Computed values

Calculations on atomic C overlayer on θ-CuAl2(101), Al/Cu-terminated (1.41 nm² cell) with r²SCAN+rVV10//rev-vdW-DF2 (remark: not checked against measurements; the surface itself rearranges) yield a mean energy of formation per adsorbate from CH4(g) and H2(g) at 0.7 per nm² of 2.41 eV.

Calculations on an adlayer of dmap on Al/Cu-terminated η2-CuAl(001) (axes b < c < a) (1.48 nm² cell, dmap: 1-dimethylamino-2-propoxide) with RPBE//rev-vdW-DF2 (remark: not checked against measurements; lies above a mixture of thinner and denser layers in rev-vdW-DF2) yield a ΔE_f per adsorbate at θ = 3.4 nm⁻² (ref. CH4(g), H2O(g), NH3(g), H2(g)) of 5.58 eV.